First-principles data

Compound & Case & Functional & Remark & ¹⁷O NMR quadrupolar coupling parameter C_Q [MHz] \\
\hline
amorphous ternary oxide containing indium and gallium in a mole ratio of 1 to 5 & O atom (bonded to 3 Ga; 3.65 Å from the defect) at an O vacancy holding one H (charge -1; as H on metal; the missing O was bonded to 3 Ga; nearest metals Ga at 1.7 Å, Ga at 1.8 Å, Ga at 2.2 Å, In at 3.2 Å and Ga at 3.4 Å) & HSE06 on r2SCAN geometries & such values missed their lab check; a learned potential made the glass; metals trap two of the electrons, and in HSE06 such forms are almost never as stable as charge +1 & 5.17 \\